First-principles data

## InSc2YN4 in Cm, monoclinic
r²SCAN results
S-wave velocity of the polycrystalline material: 4.572 km s⁻¹
Debye characteristic temperature from elastic data: 648.6 K